Simulation summary

crystal & space group & system & functional & remark & result \\
\hline
4H-SiC(0001), with one H on each top Si atom & - & reaction Si-H* + WF6 → Si-WF5* + HF (ligand exchange on a hydrogen-ended surface), lateral cell size 0.98 nm² & HSE06-D3(BJ)//r2SCAN+rVV10 with a ωB97M-V cluster correction & not checked against measurements; on the hexagonally stacked one of this polytype's two terraces & pre-reaction adsorption energy (negative = energetically favorable) -0.30 eV; E$_{rxn}$ (non-interacting reactants to non-interacting products) 1.96 eV; ΔE (separated reactants → adsorbed products, before desorption) 2.22 eV; energy change on desorption of the product molecule (adsorbed → gas) -0.26 eV \\
NH$_2$(ads) on RuAl(110), mixed Al–Ru termination & - & lateral cell area: 1.01 nm² & optB88-vdW//rev-vdW-DF2 & not checked against measurements; lies above a mixture of thinner and denser layers in rev-vdW-DF2 & adsorbate formation energy averaged over the layer, 12.8 nm⁻², with chemical potentials set by NH$_3$(g) and H$_2$(g) -0.18 eV \\
amorphous gallium zinc oxide with an atomic Ga:Zn ratio of 1:2 & - & Ga atom (bonded to 4 O; 2.36 Å from the defect) at an O vacancy holding one H (charge +1; as H on metal; the missing O was bonded to 2 Ga and 1 Zn; nearest metals Zn at 1.9 Å, Ga at 2.0 Å, Ga at 2.4 Å, Zn at 3.2 Å and Ga at 3.3 Å) & LAK on r2SCAN geometries & such values missed their lab check; a learned potential made the glass & ⁷¹Ga quadrupole coupling C_Q (eQV_zz/h) 24.4 MHz \\
the reaction cyclo[C(C)CHCHCHCH]* → CHCHC(C)CHCH* on Si-terminated HfSi(210) (axes b < c < a) & - & - & harmonic transition-state theory on r2SCAN+rVV10//rev-vdW-DF2 & the same calculation in rev-vdW-DF2 missed its lab check on barriers & decadic logarithm of the forward rate coefficient in s⁻¹ at 200 °C -0.3; decadic logarithm of the forward rate coefficient in s⁻¹ at 300 °C 2.1; decadic logarithm of the forward rate coefficient in s⁻¹ at 400 °C 3.8; log₁₀ of the backward rate constant k$_b$ (s⁻¹) at 300 °C 4.8 \\
monoclinic HfO2 & P21/c & Sn on Hf's site next to interstitial Li, in its lowest form at each charge & DD-r2SCAN & not checked against measurements & relaxation volume in charge state -1 with the Fermi level at the valence band maximum 18.0 Å^3; relaxation volume of the defect with charge -1, electron chemical potential at the CBM 16.8 Å^3; formation energy shift per percent of tensile biaxial (001) strain, q = -1, at E$_F$ = E$_V$ -287 meV/%; strain derivative of the defect formation energy under uniaxial tension along [100], charge state -1, Fermi level at the VBM -138 meV/% \\
OH-terminated m-ZrO$_2$($\bar{1}$11) (4.5 bridging OH nm⁻²) & - & surface Zr atom (bonded to 6 O, and to N of the adsorbate; 1.5 Å below the adsorbate-free surface's top heavy atom) beside intact adsorbed SiH2(NEt2)2, adsorbate coverage of 0.75 per nm² & r2SCAN on r2SCAN+rVV10 geometries & a bond of the surface opens & ground-state q$_{Bader}$(Zr) 2.62 e; final-state Bader charge of Zr, including the core-hole charge 2.66 e \\
HfSiO$_4$ & I4$_1$/amd & nickel replacing hafnium, net charge 0, spin quantum number 1, approx. C1 local symmetry & DD-PBE0 on HSE06 geometries & - & net unpaired spin on all hafnium atoms combined 0.00 electrons; net unpaired spin on all nickel atoms combined 1.79 electrons; net unpaired spin on all oxygen atoms combined 0.20 electrons; net unpaired spin on all silicon atoms combined 0.01 electrons \\
near-interface Ga vacancy in a pseudomorphic Al$_{0.5}$Ga$_{0.5}$N/GaN(0001) heterostructure & - & 1.6 Å into the GaN from interface 2, the N face, (000-1), of GaN against Al0.5Ga0.5N, at a site bonded to 4 N, Fermi level at the VBM of GaN, against α-Ga & r2SCAN & one site in one model; the defect moves or rebonds away from this site; not checked against measurements & defect formation energy in charge state +4 7.66 eV; defect formation energy in charge state +2 7.61 eV \\